{"compound": "one-monolayer-thick SnS nanosheet adopting the SnS structure type", "system": "at -1% biaxial strain, uniform polarization reversal at fixed lattice, at the transition state", "method": "r2SCAN+rVV10", "remark": "not checked against measurements", "length of the shortest Sn–S bond at the 5-coordinated Sn site [angstrom]": 2.55, "largest Sn-S separation within the 5-atom coordination shell of Sn [angstrom]": 3.17}
{"compound": "gas-phase dissociative electron attachment e⁻ + SiH3Me → SiH3 + CH3⁻", "method": "ωB97M-V//ωB97X-D3(BJ)", "remark": "not checked against measurements", "reaction threshold energy from thermochemistry at 0 K [eV]": 3.76}
{"compound": "AlH(CH3)2Br* + TaBr4* -> Ta(CH3)Br4* + AlH(CH3)Br* on Al-terminated Al3Ta (110)", "method": "r2SCAN+rVV10//rev-vdW-DF2", "remark": "this method puts whole depositions too far uphill", "reaction energy at infinite separation of the adsorbed species [eV]": 0.30}
{"compound": "bare m-HfO2(-111) surface", "system": "C atom (bonded to H, N and C; one of 2 alike) of intact adsorbed pyridine, adsorbed at a surface density of 0.76 × 10¹⁴ per cm²", "method": "r2SCAN ΔSCF on r2SCAN+rVV10 geometries", "remark": "not checked against measurements", "core-level C 1s binding-energy shift (relative to C bonded to H, N and C in gaseous pyridine) [eV]": 0.09, "initial-state part of the C 1s shift (relative to C bonded to H, N and C in gaseous pyridine) [eV]": 1.40, "final-state (screening) part of the C 1s shift (relative to C bonded to H, N and C in gaseous pyridine) [eV]": -1.31}
{"compound": "HfCp(NMe2)3 adsorbed on diamond(100)-(2×1), with one H on each dimer atom", "system": "coverage 0.99 per nm², intact", "method": "r2SCAN+rVV10", "shortest nonbonded H···H distance between adsorbate and surface [angstrom]": 2.04, "largest Hf-C bond length change, adsorbed minus free molecule [angstrom]": -0.050, "largest Hf-N bond length change, adsorbed minus free molecule [angstrom]": 0.024}
{"compound": "gas-phase dissociation Mo(CO)5(PMe3)⁺ → Mo(CO)5⁺ + PMe3", "method": "ωB97M-V//ωB97X-D3(BJ)", "remark": "not checked against measurements; far from the other functionals", "energy of dissociation at 0 K [eV]": 2.67}
{"compound": "conversion of adsorbed C2H2 and adsorbed oxygen into adsorbed CHC and adsorbed OH on Rh(211)", "method": "harmonic transition-state theory on r2SCAN+rVV10//rev-vdW-DF2", "remark": "the same calculation in rev-vdW-DF2 missed its lab check on barriers; the slab's lower magnetic state isn't used", "base-10 logarithm of the per-site forward rate constant in s⁻¹ at 200 °C and unit coverages": 0.4, "base-10 logarithm of the per-site forward rate constant in s⁻¹ at 300 °C and unit coverages": 2.7, "base-10 logarithm of the per-site forward rate constant in s⁻¹ at 400 °C and unit coverages": 4.3, "log₁₀(k_−1/s⁻¹), reverse step, per site with θ = 1 for each reacting adsorbate, T = 300 °C": -3.3}
{"compound": "V_O defect in amorphous In-Ga-Zn oxide, In/Ga/Zn = 3/1/2", "system": "number of atoms: 168, sample index: 2", "method": "DD-PBE0", "remark": "a learned potential made the glass; not checked against measurements", "thermodynamic (+2/0) level measured downwards from the conduction band minimum, with the site optimized separately for each charge state [eV]": -0.04}
{"compound": "adsorbate-free Ir(111)", "system": "surface Ir atom (bonded to 9 Ir, and to O of the adsorbate; 0.1 Å above the adsorbate-free surface's top heavy atom; one of 6 alike) beside reacted O3 (split into O2 (on Ir) and O (on Ir)), adsorbed at a surface density of 0.98 × 10¹⁴ per cm²", "method": "PBEsol ΔSCF on r2SCAN+rVV10 geometries", "remark": "other products may be lower", "Fermi-referenced Ir 4f7/2 XPS binding energy calibrated to a single measured peak [eV]": 60.61, "binding energy offset of the iridium 4f7/2 photoemission peak from the substrate's own peak [eV]": -0.20}
{"compound": "the gas-phase dissociative ionization e⁻ + CuCp(OH) → Cu(OH) + Cp⁺ + 2 e⁻", "method": "B2GP-PLYP-D3(BJ)//ωB97X-D3(BJ)", "remark": "not checked against measurements; the double hybrid and the other functionals disagree", "reaction threshold energy from thermochemistry at 0 K [eV]": 9.59}
{"compound": "an isolated pair of neutral Fe and Nb atoms", "system": "lowest electronic state found, relative to the separate atoms", "method": "scalar-relativistic PBE0", "remark": "not checked against measurements", "energy relative to the separated atoms at R = 0.25 Å [eV]": 10824.0, "energy relative to the separated atoms at R = 0.3 Å [eV]": 7071.4, "energy relative to the separated atoms at R = 0.35 Å [eV]": 4708.8, "energy relative to the separated atoms at R = 0.4 Å [eV]": 3279.0, "energy relative to the separated atoms at R = 0.45 Å [eV]": 2347.5, "energy relative to the separated atoms at R = 0.5 Å [eV]": 1712.4}
{"compound": "electron-attachment-induced fragmentation of vapor-phase NiHCl into NiH⁻ and neutral Cl", "method": "B2GP-PLYP-D3(BJ)//ωB97X-D3(BJ)", "remark": "not checked against measurements; a ground state's spin is unsure", "reaction threshold energy from thermochemistry at 0 K [eV]": 3.39}
{"compound": "amorphous InGaZnO4 (cooled at 270 K/ps)", "system": "O atom (bonded to 2 In, 1 Ga and 1 Zn; 2.64 Å from the defect) at interstitial H (charge +1; as a hydroxyl; nearest metals Zn at 2.6 Å, Ga at 2.7 Å, In at 2.7 Å, Zn at 2.7 Å and Zn at 2.8 Å)", "method": "r2SCAN", "remark": "not checked against measurements; a learned potential made the glass; without the cell's charged background, about 0.2 eV higher per unit of positive charge; with the core hole its sign may differ", "O 1s binding energy shift in the initial-state approximation, relative to the O mean in the pristine film [eV]": -0.06, "ΔE_B(O 1s, initial state) with respect to the same site in the defect-free cell [eV]": 0.02}
{"compound": "trigonal Te", "system": "W at an interstitial site", "method": "DD-RSH-CAM", "remark": "an unsure finite-size correction; a lower state may be missing; spin-orbit coupling matters here, and is left out; less sure for a partly filled d or f shell; this method missed its lab check", "(+/0) defect level above the top of the valence band [eV]": 0.24, "(+/0) defect level below the bottom of the conduction band [eV]": 0.20}
{"compound": "hexagonal NiPdP", "space_group": "P-62m", "system": "r2SCAN-optimized geometry", "method": "r2SCAN+SOC + Boltzmann transport with a constant mean free path", "remark": "not checked against measurements", "transverse orbital magnetoresistance ratio averaged over three axes for field times mean free path of 100 T nm [%]": 1.9, "transverse orbital magnetoresistance ratio averaged over three axes for field times mean free path of 1000 T nm [%]": 50, "orbital Δρ_∥/ρ_0 averaged over three axes at Bℓ = 100 T·nm [%]": 0.99, "orbital Δρ_∥/ρ_0 averaged over three axes at Bℓ = 1000 T·nm [%]": 20}
{"compound": "hexagonal TaN", "space_group": "P-6m2", "system": "B_i migration, stable configuration: substitutional B on the N sublattice plus the ejected N atom", "method": "r2SCAN+rVV10 on rescaled r2SCAN geometries", "remark": "not checked against measurements; the path seems to pass a lower site, so the real barrier is higher; reaching this path from the most stable site may cost more", "activation energy for migration in the (001) plane neglecting zero-point energy [eV]": 0.60, "diffusion barrier in the (001) plane with r2SCAN zero-point correction [eV]": 0.57}
{"compound": "wz-Al0.67Sc0.33N with a cation-site Ga concentration of 8.33%", "system": "no applied stress, one quasirandom Al28Sc16Ga4N48 supercell, single-domain homogeneous reversal by way of the h-BN-type structure", "method": "PBEsol", "spontaneous polarisation along c, taken as half the switched charge [μC/cm²]": 110.2}
{"compound": "amorphous In-Zn oxide (In:Zn = 2:1)", "system": "O atom (neighbours Zn at 1.99 Å (which has 4 O), Zn at 2.00 Å (4 O), In at 2.06 Å (5 O), In at 2.12 Å (5 O); 2.47 Å from the defect) at an O vacancy holding two H (charge +1; as two H on metals; the missing O was bonded to 3 In and 1 Zn; nearest metals In at 2.2 Å, In at 2.2 Å, In at 2.5 Å, Zn at 2.6 Å and In at 3.3 Å)", "method": "HSE06 on r2SCAN geometries", "remark": "a learned potential made the glass; the structure isn't a minimum in HSE06; this form is never the stable one in HSE06", "¹⁷O isotropic hyperfine coupling constant [MHz]": -25.3, "principal ¹⁷O hyperfine coupling constant of smallest magnitude [MHz]": -5.8, "intermediate-magnitude principal component of the oxygen-17 hyperfine interaction [MHz]": -6.2, "principal ¹⁷O HFCC (largest in magnitude) [MHz]": -63.9}
{"compound": "α-quartz SiO2", "space_group": "P3221", "system": "As on Si's site next to B on Si's site, charge +1, spin 1/2, about C1 symmetry, nucleus: Si with 4 O at 1.60 to 1.65 Å, 3.32 Å from the atom with the most spin", "method": "HSE06", "remark": "HSE06, which gave the structure, may spread the hole too far; the isotropic part lacks core polarization", "isotropic part of the ²⁹Si hyperfine tensor [MHz]": 13.0, "b(²⁹Si) (A∥ = a + 2b) [MHz]": -0.52}
{"compound": "wz-GaN with a cation-site Sc concentration of 37.5%", "system": "stress-free, Ga30Sc18N48 SQS supercell, one configuration, monodomain", "method": "r2SCAN+rVV10", "remark": "this method missed its lab check", "piezoelectric charge constant d33 [pm/V]": 15.7, "piezoelectric charge constant d31 [pm/V]": -6.1, "piezoelectric charge constant d15 [pm/V]": -3.3, "effective piezoelectric coefficient d33,f of a clamped film along c [pm/V]": 8.51}
{"compound": "B2 RuAl", "space_group": "Pm-3m", "system": "substitutional Be impurity at the Ru site", "method": "r2SCAN", "remark": "not checked against measurements", "isotropic elastic dipole (positive for lattice expansion) [eV]": -2.0}
{"compound": "Nb(CH3)2 adsorbed on Si-terminated NbSi2(10-12)", "method": "rev-vdW-DF2", "remark": "this method missed its lab check; a bond is so stretched that an adsorbate may be little more than its pieces", "formation energy referenced to solid Nb and gas-phase CH4 and H2 [eV]": 0.64}
{"compound": "Si(111), with one H on each top Si atom", "system": "etch step (*Si)SiH(OH)2 + HCl(g) → *SiH + SiHCl(OH)2(g) (HCl breaking the last Si-Si back bond), 1.15 nm² cell", "method": "RPBE//r2SCAN+rVV10", "remark": "r2SCAN+rVV10 missed its lab check on barriers", "intrinsic activation barrier (referenced to the adsorbed reactants) [eV]": 1.50, "energy of the transition state with respect to the infinitely separated reactants [eV]": 1.44, "reverse barrier from the adsorbed products [eV]": 2.44}
{"compound": "aqueous conversion of [Ba(C3H2O4)(H2O)6] (dodecahedral, singlet, ligand bound by 2 carboxyl O) to [Ba(C3H2O4)(H2O)7] (square antiprismatic, singlet, ligand bound by 1 carboxyl O)", "system": "balanced by liquid water; ligand, in any protonation state: malonate", "method": "ωB97M-V/SMD//B3LYP-D4 with 12 explicit outer waters and a learned potential's vibrations", "remark": "not checked against measurements; unsure by about 10 kJ/mol", "standard Gibbs energy change at 25 °C [kJ/mol]": 18.0}
{"compound": "nitrogen substituting for oxygen in amorphous indium gallium zinc oxide (In:Ga:Zn = 4:1:1)", "system": "O site coordinated by one Ga (1.98 Å), one Zn (2.05 Å) and two In (2.11, 2.21 Å) in the pristine host", "method": "HSE06 (relaxed in HSE06)", "remark": "a learned potential made the glass; not checked against measurements, and a related check on crystals missed; one site in one model; may include the glass's own relaxation; includes a lasting rearrangement of the glass", "defect correlation energy U_eff [eV]": -0.95}
{"compound": "freestanding ZrO2 membrane with (111) faces and 8 cation layers, derived from the polar oIII polymorph (Pca2_1)", "system": "spontaneous polarization along c, positive termination gains 1 F⁻ and negative termination has 1 O swapped for F, both per 46 Å²", "method": "one-shot HSE06 on r2SCAN+rVV10 orbitals and geometries", "remark": "this method missed its lab check; the k-mesh can miss a band edge", "E_vac − E_VBM(bulk) at the positive polar surface [eV]": 8.15, "IE from the bulk valence band edge (P⁻ face) [eV]": 7.86}
{"compound": "cubic Cu", "space_group": "Fm-3m", "system": "free-standing (100) nanofilm (thickness 1.07 nm), 6-atomic-layer slab, ordered O adsorption on the top side at a coverage of 7.8 × 10¹⁴ atoms/cm², conduction along [001] at 300 K", "method": "PBEsol on rescaled r2SCAN geometries", "remark": "not checked against measurements", "ballistic conductance divided by width (G_b/W) [G₀/nm]": 11.3, "ballistic Landauer conductance per cross-sectional area G/A [×10¹⁵ S/m²]": 0.817, "specific ballistic conductance (G/A) divided by its bulk value": 0.731, "σ/σ_bulk (same constant τ)": 0.599, "ballistic conductance normalized to the clean-film value in the same crystallographic direction": 0.800}
{"compound": "amorphous In-Ga-Zn-O (In:Ga:Zn = 4:2:3)", "system": "Zn atom (bonded to 5 O; 3.54 Å from the defect) at interstitial H (charge +1; as a hydroxyl; nearest metals In at 2.6 Å, In at 2.7 Å, Zn at 2.9 Å, In at 3.2 Å and In at 3.3 Å)", "method": "r2SCAN", "remark": "not checked against measurements; a learned potential made the glass; without the cell's charged background, about 0.2 eV higher per unit of positive charge; with the core hole its sign may differ", "Zn 1s binding energy shift in the initial-state approximation, relative to the Zn mean in the pristine film [eV]": -0.06, "ΔE_B(Zn 1s, initial state) with respect to the same site in the defect-free cell [eV]": 0.04}
{"compound": "Zn(CF3)⁺ + CF3 + 2e⁻ channel in electron ionization of gas-phase Zn(CF3)2", "method": "r2SCAN-D4//ωB97X-D3(BJ)", "remark": "not checked against measurements", "reaction threshold energy from thermochemistry at 0 K [eV]": 11.06}
{"compound": "the gas-phase dissociative ionization e⁻ + Ta(O)H(OiPr)2 → Ta(O)H(OiPr)⁺ + OiPr + 2 e⁻", "method": "r2SCAN-D4//ωB97X-D3(BJ)", "remark": "not checked against measurements", "reaction threshold energy from thermochemistry at 0 K [eV]": 12.54}
{"compound": "α-AlF3(01-12) with an added AlF3 monomer", "system": "ligand transfer F* + AlCl2(CH3) → Cl* + AlFCl(CH3), which hands Cl to the added Al atom (originally bonded to 5 F), A = 1.92 nm² per surface cell", "method": "RPBE//r2SCAN+rVV10", "remark": "not checked against measurements", "binding energy of the reactant on the surface before reaction (negative if bound) [eV]": -1.02, "ΔE_r from isolated reactants to desorbed products [eV]": 0.34, "reaction energy with products still adsorbed, relative to the separated reactants [eV]": -0.14, "desorption energy of the product molecule [eV]": 0.48, "ΔE_rxn (separated reactants → separated products, lowest-energy surface configuration found) [eV]": 0.08}
{"compound": "wz-BeO with a cation-site Zn concentration of 41.7%", "system": "stress-free, Be28Zn20O48 SQS supercell, one configuration, monodomain", "method": "LDA", "remark": "not checked against measurements; uncertain, as one strain is very soft", "piezoelectric charge constant d33 [pm/V]": 4.1, "piezoelectric charge constant d31 [pm/V]": -2.2, "piezoelectric charge constant d15 [pm/V]": -3.8}